{"formula": "ReMoO6", "sg": "P6/mmm", "xc": "WC", "remark": "doubtful: it includes the strain energy of another functional's geometry", "formation energy [eV/atom]": -1.79}
{"formula": "Mg14WGa", "sg": "Amm2, #38", "xc": "PET-OMat-S (machine-learned potential)", "formation energy [eV/atom]": 0.13}
{"formula": "CoNi3Si8", "sg": "R-3m", "xc": "PBEsol", "remark": "doubtful: it includes the strain energy of another functional's geometry", "formation energy [eV/atom]": -0.49}
{"formula": "KNa2AgO2", "sg": "I4mm", "xc": "r²SCAN+D4", "formation energy [eV/atom]": -1.11}